Computed values

NaPtPS2O2 in Ima2 by r2SCAN → mean electronic dielectric constant ε_∞ 3.439, polarization-averaged long-wavelength refractive index 1.855
hexagonal CaSe in P6_3/mmc by r2SCAN → mean electronic dielectric constant ε_∞ 4.060, polarization-averaged long-wavelength refractive index 2.015, n_e − n_o 0.160; vs lab value: CaSe (B1, Fm-3m): refractive index 2.274 (at 589 nm); CaSe (rock-salt, Fm-3m): electronic permittivity 5.04